DFT results

With PBE, we obtain for hcp Hf a density of states N(E) averaged over approximately E_F ± 0.2 eV of 0.791 states/eV per atom and a mean magnitude of the group velocity on the Fermi surface of 3.989 10⁵ m/s.
Calculations on trigonal ordered CuIn0.5Ga0.5O2 (P-3m1, #164) (+2.4% biaxial strain in the (10-10) plane) with HSE03 yield a calculated E_g^dir of 2.285 eV.
With GFN1-xTB (tight binding), we obtain for SiGe (P3m1) a lowest zone-centre optic mode frequency (negative when imaginary) of 47.97 1/cm.
Calculations on rhombohedral ordered In0.5AlGa0.5O3 (R3, #146) with PBE+D3(BJ) yield a calculated VBM–CBM gap of 2.97 eV.